DFT results

HSE12 predicts that Pb_Tl in a sheet of CaTlI3 (1 in 6) has an ionization potential of 4.58 eV.
HISS gives v_Se^{×} (next to 3 Bi and 2 Sb) in a sheet of Bi2Sb2S3Se3 (30-atom cell) an ionization potential of 5.54 eV.
WC gives the (101) face of Sr4Zn in I4/m, no. 87 (3.7 Å film) an ionization potential of 1.03 eV.
r²SCAN predicts that the (100) face of Tl2CdGeS4 in I-42m, no. 121 (11.5 Å film) has an ionization potential of 6.17 eV.
MGGAC predicts that the (100) surface of Nb3AsP2 in Fdd2 (3.6 Å film) has an ionization potential of 4.62 eV.
PBEsol gives a thin (100)-oriented layer of HgTlCl (about 9 Å thick (on the ordered crystal's own axes), with Br for the outermost Cl) an ionization potential of 5.18 eV.
HSE06 gives the (11-20) face of CdHg3S2Te2 in R3m, no. 160 (10.9 Å film) an ionization potential of 5.71 eV.
LDA+SOC gives a sheet of LaPtI in P-3m1 (2 layers) an ionization potential of 5.27 eV.